Calculated properties

TaN (P-6m2), B trapped at a vacancy of Ta, boron with 2 N in its first coordination shell by PBEsol on rescaled r2SCAN geometries (remark: not checked against measurements) => interstitial B–vacancy binding energy without zero-point correction (positive = attractive) 3.72 eV, B–vacancy binding energy (relative to interstitial B, positive for attraction, with r2SCAN ZPE correction) 3.72 eV